DD-PBE0 on HSE06 geometries run on monoclinic zirconium dioxide in P21/c, H_{i}–v_{O} pair, charge -2, spin 1/2, on the O site with 4 Zr at a mean 2.21 Å, about C1 symmetry, nucleus: Zr with 6 O at 2.08 to 2.27 Å, 3.44 Å from the atom with the most spin (remark: not checked against measurements) finished: quadrupole interaction constant eQV_zz/h for zirconium-91 = -37.4 MHz
PBEsol on HSE06 geometries run on ordered Hf0.5Zr0.5O2 in Pc, O_{i}–H_{i} pair, polar orthorhombic phase, Hf and Zr in alternate (001) planes, charge 0, spin 1/2, about C1 symmetry, nucleus: Zr with 8 O at 2.08 to 2.25 Å, 2.23 Å from the atom with the most spin (remark: this charge is never the stable one) finished: quadrupole interaction constant eQV_zz/h for zirconium-91 = 24.3 MHz, spin-up minus spin-down electron count in the atom's Voronoi cell = -0.007 electrons
DD-PBE0 on HSE06 geometries run on zircon-type ZrSiO4, v_{Si}, charge -3, spin 1/2, about Cs symmetry, nucleus: Zr with 8 O at 2.06 to 2.27 Å, 2.06 Å from the atom with the most spin (remark: this charge is never the stable one; the sign means little, as η is near 1) finished: quadrupole interaction constant eQV_zz/h for zirconium-91 = 26.8 MHz